Calculated properties

* AlH* → Al* + H* on Al-terminated Al3Ta(110): r²SCAN+rVV10//rev-vdW-DF2 (remark: this method puts whole depositions too far uphill) ΔE_r (each adsorbed species calculated separately) -0.16 eV
* surface reaction CH3CH2CH2(a) → CH3CHCH2(a) + H(a) on the N termination of ε-TaN(10-11): rev-vdW-DF2 (remark: not checked against measurements) ΔE_r (each adsorbed species calculated separately) -0.85 eV
* the reaction Ru(Me-amd)2* → Ru(CH3NC(CH3)NCH2)(Me-amd)* + H* on Al-terminated RuAl(100), Me-amd: N,N'-dimethylacetamidinate: RPBE//rev-vdW-DF2 (remark: this method puts whole depositions too far uphill) ΔE_r (each adsorbed species calculated separately) -0.06 eV
* CHCC* fragmentation step giving CH* + C2* on an W(110) slab: r²SCAN+rVV10//rev-vdW-DF2 (remark: not checked against measurements) ΔE_r (each adsorbed species calculated separately) -1.45 eV
* clean Cu(111) surface, reaction MoO2Cl2 → MoO2Cl* + Cl* at a full inhibitor layer of acetic acid (bound by AcOH → C2H3O2* + ½ H2; 6.7 per nm²), less one molecule per cell,, 1.48 nm² supercell: r²SCAN+rVV10 (remark: not checked against measurements; the inhibitors move aside, over an unknown barrier) ΔE_rxn (separated reactants → adsorbed products) -1.73 eV
* (0001)-oriented α-Al2O3 with a hydroxylated surface, 15.3 bridge-bonded OH per nm², reaction O-H* + Al(OiPr)3 → O-Al(OiPr)2* + iPrOH (first ligand exchange), 1.37 nm² surface cell: ωB97M-V//r²SCAN+rVV10 (remark: not checked against measurements; other bonds change too) energy change on going from the separated reactants to the separated products -1.63 eV
* cyclo[CCH2CH2CHCHCH2CH2CH]_ad + O_ad → cyclo[CCH2CH2CHCCH2CH2CH]_ad + OH_ad on the (111) surface of Ir: RPBE//rev-vdW-DF2 (remark: not checked against measurements) ΔE_r (each adsorbed species calculated separately) -0.08 eV
* splitting of chemisorbed SiClF3 into adsorbed SiClF2 and a fluorine adatom on Si-terminated Mo3Si(110): rev-vdW-DF2 (remark: not checked against measurements) ΔE_r (each adsorbed species calculated separately) -0.75 eV
* otherwise hydrogen-terminated Si(001) 2x1 surface, reaction Cl* + H* → HCl(g) (recombinative desorption) at facing atoms of two dimer rows (Si-Cl and Ge-H), 2.36 nm² surface cell: rev-vdW-DF2//r²SCAN+rVV10 (remark: not checked against measurements; a state with two lone dangling bonds may have a lower, spin-polarized form) net reaction energy to the desorbed, separated products 2.82 eV
* adsorbed H2 + adsorbed Cl → adsorbed HCl + adsorbed H over Mo(321): rev-vdW-DF2 (remark: not checked against measurements) ΔE_r (each adsorbed species calculated separately) 1.69 eV
* CH3N(CH2)NH2* dissociation to CH3NCH2* + NH2* on β-Mo2N(001) (Mo/N termination): optB88-vdW//rev-vdW-DF2 (remark: not checked against measurements) ΔE_r (each adsorbed species calculated separately) -1.94 eV
* amorphous HfO2 surface with an OH density of 6.7 nm⁻², reaction O-H* + HfCl4 → O-HfCl3* + HCl at a full inhibitor layer of 2,2,6,6-tetramethyl-3,5-heptanedione (enol) (bound by Hthd + OH* → C11H19O2* + H2O; 1.7 per nm²), 1.19 nm² supercell: rev-vdW-DF2//r²SCAN+rVV10 (remark: not checked against measurements; a surface atom is drawn up, over an unknown barrier; one patch of a glass that a learned potential made) ΔE_r for non-interacting reactants going to non-interacting products 0.83 eV
* N2* dissociation to 2 N* on NH/Ru(0001) at a coverage of 9.8 NH/nm², surface cell area 1.02 nm²: optB88-vdW//rev-vdW-DF2 (remark: not checked against measurements; the layer rearranges into a higher form than its reference, and a lower one may exist) ΔE_r (each adsorbed species calculated separately) 0.57 eV
* bare TiN(100), reaction OctSH → C8H17S* + H* (by S-H scission, on the surface's metal atoms; OctSH = 1-octanethiol), 1.78 nm² cell: RPBE//r²SCAN+rVV10 (remark: not checked against measurements) reaction energy from the separated reactants to the adsorbed products, with the surface annealed 0.48 eV
* Si(111), with one H on each top Si atom, etch step (*Si)GeHCl2 → *SiH + GeCl2(g) (GeCl2 leaving), 1.15 nm² cell: HSE06-D3(BJ)//r²SCAN+rVV10 (remark: r2SCAN+rVV10 missed its lab check on desorption) rxn energy (to sep. products) 1.17 eV, energy required to desorb the volatile reaction product 0.58 eV
* the reaction Ti(N(CH3)2)2Cl2* → Ti(N(CH3)2)2Cl* + Cl* on Al-terminated γ-TiAl(110): rev-vdW-DF2 (remark: this method puts whole depositions too far uphill) ΔE_r (each adsorbed species calculated separately) 0.26 eV